Calculated properties

We ran PBEsol on AgGa4AlSe8 (P-42m) and found that its elastic constant C13 is 26.00 GPa, its elastic constant C33 is 48.42 GPa, its elastic constant C44 is 20.64 GPa, its Poisson's ratio (Hill average) is 0.282, its longitudinal speed of sound in a polycrystal is 3.578 km/s and its transverse speed of sound in a polycrystal is 1.972 km/s.
When MnAgIn2Te4 (I-42m) is calculated with PBEsol, the elastic constant C13 is 34.12 GPa, the elastic constant C33 is 44.51 GPa, the elastic constant C44 is 16.32 GPa, the largest spin moment on one atom is 3.923 μB, the Poisson's ratio (Hill average) is 0.379 and the longitudinal speed of sound in a polycrystal is 3.015 km/s.
We ran r²SCAN+D3(BJ) on AlPGeS (P3m1) (lattice parameters set to AlPSiS values) and found that its elastic constant C13 is 15.26 GPa, its elastic constant C33 is 38.10 GPa, its elastic constant C44 is 8.63 GPa and its Poisson's ratio (Hill average) is 0.263.
We ran PBEsol on CsCaP (P4/nmm) and found that its elastic constant C13 is 15.75 GPa, its elastic constant C33 is 37.57 GPa, its elastic constant C44 is 7.52 GPa, its Poisson's ratio (Hill average) is 0.277, its longitudinal speed of sound in a polycrystal is 3.492 km/s and its transverse speed of sound in a polycrystal is 1.940 km/s.
We ran r2SCAN on PdCu2Al (P4/mmm) and found that its elastic constant C13 is 129.7 GPa, its elastic constant C33 is 202.1 GPa, its elastic constant C44 is 83.42 GPa and its Poisson's ratio (Hill average) is 0.346.
When TeAsI (P3m1) is calculated with vdW-DF3-opt1, the elastic constant C13 is 14.20 GPa, the elastic constant C33 is 32.04 GPa, the elastic constant C44 is 14.06 GPa and the Poisson's ratio (Hill average) is 0.242.
We ran LDA on PdTl2F6 (P-3m1) and found that its elastic constant C13 is 40.50 GPa, its elastic constant C33 is 64.87 GPa, its elastic constant C44 is 23.01 GPa, its Poisson's ratio (Hill average) is 0.335, its longitudinal speed of sound in a polycrystal is 3.079 km/s and its transverse speed of sound in a polycrystal is 1.535 km/s.
When Nb2Mn (I4/mmm) is calculated with r2SCAN, the elastic constant C13 is 147.6 GPa, the elastic constant C33 is 307.5 GPa, the elastic constant C44 is 69.88 GPa, the Poisson's ratio (Hill average) is 0.340, the longitudinal speed of sound in a polycrystal is 6.002 km/s and the transverse speed of sound in a polycrystal is 2.953 km/s.
When NaLiPb2Cl6 (R3) (lattice parameters set to NaLiSn2Cl6 values) is calculated with PBEsol, the elastic constant C13 is 15.48 GPa, the elastic constant C33 is 25.19 GPa, the elastic constant C44 is 10.47 GPa, the Poisson's ratio (Hill average) is 0.334, the longitudinal speed of sound in a polycrystal is 2.761 km/s and the transverse speed of sound in a polycrystal is 1.380 km/s.
When SnPtS4 (P3m1) is calculated with r²SCAN+rVV10, the elastic constant C13 is 16.14 GPa, the elastic constant C33 is 29.66 GPa, the elastic constant C44 is 10.66 GPa and the Poisson's ratio (Hill average) is 0.246.
When LaVMnP2 (I-4m2) is calculated with r2SCAN (remark: doubtful), the elastic constant C13 is 63.37 GPa, the elastic constant C33 is 123.7 GPa, the elastic constant C44 is 44.89 GPa, the largest spin moment on one atom is 3.413 μB, the orbital moment of the most magnetic element is 0.018 μB and the Poisson's ratio (Hill average) is 0.276.
We ran r2SCAN on Sr2RuZnO6 (I4/m) and found that its elastic constant C13 is 126.1 GPa, its elastic constant C33 is 211.8 GPa, its elastic constant C44 is 33.25 GPa, its largest spin moment on one atom is 1.208 μB, its Poisson's ratio (Hill average) is 0.364 and its longitudinal speed of sound in a polycrystal is 5.927 km/s.
When ZrMnPd6 (P4/mmm) is calculated with LDA, the elastic constant C13 is 174.6 GPa, the elastic constant C33 is 272.0 GPa, the elastic constant C44 is 116.6 GPa, the largest spin moment on one atom is 3.809 μB, the magnetocrystalline anisotropy (positive for an easy axis) is -0.009 meV/atom and the magnetocrystalline anisotropy per volume (positive for an easy axis) is -0.098 MJ/m³.
We ran r2SCAN on Al4P2AsSb (P3m1) and found that its elastic constant C13 is 35.71 GPa, its elastic constant C33 is 162.2 GPa, its elastic constant C44 is 34.17 GPa, its Poisson's ratio (Hill average) is 0.262, its Vickers hardness (empirical estimate) is 6.444 GPa and its longitudinal speed of sound in a polycrystal is 6.344 km/s.
When Pt6NiBi (P4/mmm) is calculated with PBEsol, the elastic constant C13 is 184.3 GPa, the elastic constant C33 is 265.7 GPa, the elastic constant C44 is 50.89 GPa, the largest spin moment on one atom is 0.789 μB, the Poisson's ratio (Hill average) is 0.394 and the longitudinal speed of sound in a polycrystal is 3.873 km/s.
We ran LDA on K2BaTa2O7 (I4/mmm) and found that its elastic constant C13 is 56.02 GPa, its elastic constant C33 is 165.9 GPa, its elastic constant C44 is 34.09 GPa, its Poisson's ratio (Hill average) is 0.280, its longitudinal speed of sound in a polycrystal is 5.550 km/s and its transverse speed of sound in a polycrystal is 3.070 km/s.